Simulation summary

Within r2SCAN+D4, MgBiO3 [R-3] is found to have a static k value of 21.5.
Within GGA-PBEsol, Cs2Cd2SSe2 [C2/m] (biaxially strained by -2% in the (100) plane) is found to have a total energy per atom referenced to zero strain of 3.332 meV/atom and an average in-plane normal stress (+ tensile, − compressive) of -0.839 GPa.
Within r²SCAN, Ga4AlN2As3 [R3m] (biaxially strained by -0.5% in the (0001) plane) is found to have a DOS near E_F (about ±0.2 eV) of 0.093 states/eV per atom, a total energy per atom referenced to zero strain of 0.512 meV/atom and an average in-plane normal stress (+ tensile, − compressive) of -0.936 GPa.
Within r2SCAN+D3(BJ)-ATM, ilmenite-type LiNbO3 is found to have a theoretical bandgap energy of 4.42 eV. In the lab, LiNbO3 (trigonal, R3c) shows a band gap of 4.0 eV.
Within HSE06+D3(BJ), H4SnP2F2 [C2/m] is found to have a volume per atom of 14.1 Å^3/atom.
SrLaRu2Ge2 [P4mm] was studied in PET-OMAD-S (machine-learned potential), where its Voigt–Reuss–Hill shear modulus equals 42.38 GPa, its E_Hill equals 102.3 GPa, its C11 equals 150.7 GPa, its C12 equals 55.13 GPa, its C13 equals 26.91 GPa and its C33 equals 63.92 GPa.
YCrF6 [Fm-3m] was studied in PET-OMat-S (machine-learned potential), where its Voigt–Reuss–Hill shear modulus equals 37.91 GPa, its E_Hill equals 99.06 GPa, its C11 equals 226.1 GPa, its C12 equals 15.01 GPa, its C44 equals 15.88 GPa and its ν_H equals 0.307.
Within HSE, CsAuZnTe2 [Cmme] is found to have a theoretical bandgap energy of 2.19 eV.
NbSnSe2 [P-6m2] was studied in HSE, where its theoretical bandgap energy equals 0.00 eV.
Within GGA-PBEsol, ordered AlP0.5As0.25Sb0.25 [Amm2] (under biaxial strain of +1.5% in the (001) plane, other dimensions fixed) is found to have a total energy per atom referenced to zero strain of 5.005 meV/atom and an average in-plane normal stress (+ tensile, − compressive) of 2.297 GPa.
Within GGA-PBEsol, ordered ZnGe0.5Si0.5As2 [I-42m] is found to have a Voigt–Reuss–Hill shear modulus of 39.56 GPa, an E_Hill of 100.2 GPa, a C11 of 106.5 GPa, a C12 of 52.57 GPa, a C13 of 53.27 GPa and a C33 of 111.1 GPa.
Within HSE, Cr2Pt [Fd-3m] is found to have a bulk elastic modulus of 281 GPa.